Simulation summary

At the r2SCAN meta-GGA level, Ba4 Bi5 Sn2 in P2/m shows an energy of formation of -0.80 eV/atom.